First-principles data

Formula	Case	Theory	Remark	Result
vacuum-separated Hf0.5Zr0.5O2 (111) slab containing 5 cation planes and constructed from the non-centrosymmetric orthorhombic structure (space group Pca2_1)	polar axis c, Hf and Zr in alternate planes, at -3% biaxial strain, bare, faces named by its polarization as cut	r²SCAN+rVV10	this method missed its lab check; the film left that phase as it relaxed, and what it became depends on the search	expansion (+) or contraction (−) of the 1–2 cation layer spacing relative to bulk (numbering starts at the face the polarization points toward) -1.1 %; expansion (+) or contraction (−) of the 2–3 cation layer spacing relative to bulk (numbering starts at the face the polarization points toward) 1.2 %; expansion (+) or contraction (−) of the 3–4 cation layer spacing relative to bulk (numbering starts at the face the polarization points toward) 1.6 %; expansion (+) or contraction (−) of the 4–5 cation layer spacing relative to bulk (numbering starts at the face the polarization points toward) 1.0 %
vacuum-separated ZrO2 (010) slab containing 6 cation planes and constructed from the non-centrosymmetric orthorhombic structure (space group Pca2_1)	c as the polar axis, 2 surface oxygen exchanged one-for-one for NH on each side per 27 Å² cell	r²SCAN+rVV10	not checked against measurements	surface relaxation of the metal-layer spacing d_1,2 compared with the bulk crystal (first layer outermost, mean of both surfaces) -6.9 %; surface relaxation of the metal-layer spacing d_2,3 compared with the bulk crystal (first layer outermost, mean of both surfaces) -0.1 %; surface relaxation of the metal-layer spacing d_3,4 compared with the bulk crystal (first layer outermost, mean of both surfaces) -0.9 %
vacuum-separated HfO2 (011) slab containing 12 cation planes and constructed from the non-centrosymmetric orthorhombic structure (space group Pca2_1)	polarization along c, per 37 Å² cell: 3 H2O on each side, 1 H⁺ removed from the positive side and added to the negative side	r²SCAN+rVV10	not checked against measurements	expansion (+) or contraction (−) of the 1–2 cation layer spacing relative to bulk (numbering starts at the face the polarization points toward) -6.1 %; expansion (+) or contraction (−) of the 2–3 cation layer spacing relative to bulk (numbering starts at the face the polarization points toward) 2.8 %; expansion (+) or contraction (−) of the 3–4 cation layer spacing relative to bulk (numbering starts at the face the polarization points toward) -1.0 %; expansion (+) or contraction (−) of the 4–5 cation layer spacing relative to bulk (numbering starts at the face the polarization points toward) 0.3 %; expansion (+) or contraction (−) of the 5–6 cation layer spacing relative to bulk (numbering starts at the face the polarization points toward) -0.3 %; expansion (+) or contraction (−) of the 6–7 cation layer spacing relative to bulk (numbering starts at the face the polarization points toward) 0.1 %